DFT results

With r2SCAN, we obtain for an additional F atom in a-Al60Ti40 (individual cell, minimum-energy site, local environment: Ti at 2.05, 2.05, 2.08, 2.12 Å) (remark: a learned potential made the glass) a Bader charge on F of -0.87 e, an estimated fluorine partial volume v_F of 7.9 Å³, a cell magnetic moment with F minus without F of -1.18 Bohr magnetons and a max. displacement u_max of the host atoms (reached by Al) of 0.40 Å.

Calculations on the transition state for conversion of Sn(CH3)3F and HF into Sn(CH3)2F2 and CH4 by homogeneous vapor-phase protonolysis (reaction path with spin multiplicity 1) with ωB97X-D3(BJ) yield an absolute value of the imaginary frequency of 1056 1/cm and an overall charge on the first reactant's atoms by Hirshfeld (stockholder) partitioning of 0.18 e.